Task: estimate the r2SCAN+rVV10 result for a 2D sheet of AlGe$_2$O$_6$Ta in R3 (1L nanosheet).
Answer: ionization energy 6.19 eV

Task: estimate the DFT-PBEsol result for the (001) face of BeP$_2$ (beryllium diphosphide) in P2$_1$/c (3.4 Å thick layer).
Answer: calculated band gap 0.90 eV